Computed values

compound & symmetry & system & functional & formation energy [eV per atom] \\
\hline
Sn2AlMn12Nb2Ti7 & P-3m1 & - & DFT (r2SCAN) & -0.1 \\
Nb4AgNaBr4F24 & P-1 & - & rev-vdW-DF2 & -2.6 \\
HfSc2MnSe6 & I4_1/amd & - & r2SCAN+rVV10 & -1.6 \\
NbGdSiN4 & Cc & - & r2SCAN+rVV10 & -1.4 \\
OsCa3LiO6 & R-3c & - & hybrid DFT (HSE06) & -2.3 \\
AlFe3C & R-3m & - & DFT (r2SCAN) & 0.0 \\
ScSi2O6 & I4/mcm & - & DFT (r2SCAN) & -2.8 \\
ZnSr5Sb4 & R3 & spin polarisation off & DFT (r2SCAN) & -1.1 \\